First-principles data

Ge₃Si₁₁ (R3m, no. 160) was studied in GGA-PBEsol, where its ΔHf equals 0.01 eV/atom.
InCd₂PN₄ (Pmn2₁, no. 31) was studied in r2SCAN+D4 (remark: doubtful), where its εs equals 11.6.
Within DFT-LDA, Ir₃Fe (P4/mmm, no. 123) (+2.25% biaxial strain in the (001) plane) is found to have a total magnetic moment per atom of 0.00 Bohr magnetons per atom.
Within r²SCAN, AlInB₂P₄ (Pmm2, no. 25) (at 2.5 GPa) (remark: without LO-TO splitting) is found to have a top zone-centre optical mode of 670 cm^-1.